Task: estimate the HSE06 result for NaNb3O8 [No. 72].
Answer: calculated minimum vertical gap between the valence and conduction bands 3.85 eV

Q: What does r²SCAN give for ordered ZnSiAs0.5P1.5 [No. 5]?
A: The formation energy is -0.37 eV per atom.

Task: estimate the r²SCAN result for the (130) surface of BeHf6N4 [Cmcm].
Answer: vacuum work function 3.26 eV

Task: estimate the HSE06 result for Ho4OsGe [Pnma] (remark: 4f levels left out).
Answer: calculated energy band gap 0.00 eV